First-principles data

Formula & System & Functional & Diagonal component of the isotropic elastic dipole tensor, P_11 = P_22 = P_33 (charge state +2, E_F at VBM, positive for lattice expansion) [eV] \\
\hline
c-Si & Pd substitutional (PdSi), lowest-energy structure taken separately for each charge & DFT-HSE06 & -0.2 \\